DFT results

- HfRhAu2 (P4/nmm): r2SCAN meta-GGA average Bader volume per Hf atom 12.6 Å³, average Bader volume per Rh atom 16.9 Å³, average Bader volume per Au atom 19.4 Å³
- C12H12Cl4Cu2N6 (C2/c): r2SCAN+rVV10 average Bader volume per Cu atom 11.5 Å³, average Bader volume per C atom 9.7 Å³, average Bader volume per N atom 13.6 Å³, average Bader volume per H atom 4.8 Å³, average Bader volume per Cl atom 30.0 Å³